[ωB97X-D3(BJ)] gaseous AsCl2(SH)⁻, doublet, anion of: dichloro(sulfanyl)arsine: shortest As-Cl distance (center to ligand) = 2.417 Å, longest As-Cl distance (center to ligand) = 2.521 Å, As-S distance = 2.225 Å, Cl-As-Cl angle = 176 degrees, smallest Cl-As-S angle = 86 degrees, largest Cl-As-S angle = 90 degrees
[PBE0-D3(BJ)] gaseous AsCl2(NEtMe): shortest As-Cl distance (centre to ligand) = 2.180 Å, longest As-Cl distance (centre to ligand) = 2.225 Å, As-N distance (centre to ligand) = 1.804 Å, intrinsic atomic orbital charge on the central As = 0.85 e, Bader charge on the central As = 1.42 e